Simulation summary

- BiSeBr, Sb substituting for Se in a sheet, 1 in 12: r²SCAN+D3(BJ)-ATM total magnetic moment per cell 1 μ_B, largest local magnetic moment (spin contribution) 0.260 μ_B
- Ba2Pt5Au5 (Pmmm, No. 47): TM electronic DOS in a window of about ±0.4 eV centered on the Fermi energy 0.471 states/eV per atom